Q: What does HSEsol give for Cl6OSTi (P-1) (at 3 GPa)?
A: The calculated band gap is 3.4 eV.

Q: What does rMS-RPBEl give for Hg3Se3TeZn (Cm) (remark: doubtful: it includes the strain energy of another functional's geometry)?
A: The formation energy is -0.2 eV per atom.

Q: What does rVV10 give for C12H4F4At2O2 (P-1)?
A: The lowest optical phonon at the zone centre (negative if imaginary) is 32.80 cm⁻¹.

Q: What does r2SCAN give for HgSe2 (Fm-3m) (on the lattice of ZnSe2)?
A: The mean distance to the nearest neighbour is 2.751 Å and the mean distance from the Hg site to its 8 nearest neighbours is 2.751 Å.

Task: estimate the PBEsol result for V5RhIn2 intermetallic (P-4m2).
Answer: reflectance at 589 nm 60.73 % and refractive index at 193 nm 1.133

Task: estimate the PBEsol result for pyrite-type GeN2 (+1% equibiaxial strain in (001), other strain components zero).
Answer: electron effective mass 0.50 electron masses

Task: estimate the SevenNet-0 (machine-learned potential) result for AsKMgO4 (I-4).
Answer: volume 18 Å³ per atom

Q: What does PBEsol give for iron cobalt nickel boride (FeCoNi6B4) (Amm2) (at 4 GPa)?
A: The volume is 8 Å³ per atom.

Q: What does BEEF-vdW give for yttrium hafnium zirconium oxide (Y4Hf3Zr3O18) (Cm) (at 5 GPa) (remark: doubtful)?
A: The electron effective mass is 0.99 electron masses.

Task: estimate the MACE-MPA-0 (machine-learned potential) result for CsRbNaYCl6 (F-43m) (-2.4% biaxial strain in the (001) plane).
Answer: energy relative to the unstrained cell 5.519 meV/atom and mean in-plane stress, positive in tension -1.220 GPa

Task: estimate the DD-RSH-CAM result for C20H14N4 (P-1) (at 3 GPa).
Answer: calculated band gap 3.4 eV

Task: estimate the PBEsol result for bismuth thallium fluoride (BiTlF6) (Fm-3m) ([001] axis strained uniaxially by -1.2%).
Answer: volume 21 Å³ per atom

Task: estimate the LDA result for SnGe (C2/m).
Answer: density of states within about 0.2 eV of the Fermi level 0.442 states/eV per atom

Q: What does r2SCAN give for Pd5Cu3 intermetallic (P4/mmm) (sheared by +0.75% between the [100] and [001] axes)?
A: The mean distance to the nearest neighbour is 2.608 Å, the shortest distance from Pd to its first shell of neighbours is 2.607 Å and the longest distance from Pd to its first shell of neighbours is 2.804 Å.

Task: estimate the r2SCAN result for WCd12 (Im-3).
Answer: density 9.073 g/cm³, mean distance to the nearest neighbour 2.967 Å, lattice constant a 8.248 Å and mean distance from the W site to its 12 nearest neighbours 2.967 Å

Task: estimate the r2SCAN result for orthorhombic InLaO3 (Pnma) (-1.2% biaxial strain parallel to (001)).
Answer: longest distance from La to its first shell of neighbours 2.937 Å and strain normal to the (001) plane 1.185 %